DFT results

Crystal, Space group, System, Theory, Result
orthorhombic B4Co4Fe3Ni, "Cmm2, no. 35", "Zn at the Fe position (next to 4 B, 8 Co, 1 Fe and 2 Ni), 1 in 9", r2SCAN meta-GGA, electronic density of states near the Fermi level (within about 0.4 eV) 0.548 states/eV per atom; spin polarization P close to the Fermi level -53.71 %; total magnetic moment per cell 34.9 μ_B; highest spin magnetic moment among all atomic sites 2.625 μ_B
tetragonal MgMoPt6, "P4/mmm, no. 123", "neutral missing Pt atom (next to 4 Mo and 8 Pt), 32-atom cell", DFT-LDA, electronic density of states near the Fermi level (within about 0.4 eV) 0.643 states/eV per atom
orthorhombic ordered In1.5Ga1.5S4, "Imm2, no. 44", "neutral missing S atom (site 2 of 4), 28-atom cell", HISS, electronic density of states near the Fermi level (within about 0.4 eV) 0.154 states/eV per atom
orthorhombic Cu2O3Sr, "Pmmn, no. 59", -, AM05, electronic density of states near the Fermi level (within about 0.4 eV) 0.303 states/eV per atom
TaFe2Ni9, P4/mmm, "neutral Ni vacancy (site 1 of 4), 48-atom cell", r2SCAN+rVV10, electronic density of states near the Fermi level (within about 0.4 eV) 0.573 states/eV per atom; spin polarization P close to the Fermi level -48.51 %; total magnetic moment per cell 41.14 μ_B; highest spin magnetic moment among all atomic sites 3.296 μ_B
TiIrSi, Pnma, "Sc substituting for Ti, 1 in 8", DFT (PBEsol), electronic density of states near the Fermi level (within about 0.4 eV) 0.616 states/eV per atom
Hf6BGe2, P31m, "neutral Hf vacancy (11-fold site), 27-atom cell", r2SCAN meta-GGA, electronic density of states near the Fermi level (within about 0.4 eV) 0.671 states/eV per atom
orthorhombic AlLa, "Cmcm, no. 63", "Cd at the Al position (4-fold site), 6.25% Cd", HSE06 hybrid DFT, electronic density of states near the Fermi level (within about 0.4 eV) 0.473 states/eV per atom
tetragonal Ca2Pt3RhSn4, "P-4m2, no. 115", -, r2SCAN+SOC, electronic density of states near the Fermi level (within about 0.4 eV) 0.436 states/eV per atom
CaTi3Bi4, Fmmm, "Ta substituting for Ti (site 2 of 2), 1 in 12", HSE06 hybrid DFT, electronic density of states near the Fermi level (within about 0.4 eV) 0.283 states/eV per atom
rhombohedral C4HfNbV2, "R3m, no. 160", -, DFT-LDA, electronic density of states near the Fermi level (within about 0.4 eV) 0.422 states/eV per atom
triclinic Hf4S3Se3Te2, "P1, no. 1", "neutral antisite Se on the S sublattice (site 1 of 3), 24-atom cell", HSEsol, electronic density of states near the Fermi level (within about 0.4 eV) 0.113 states/eV per atom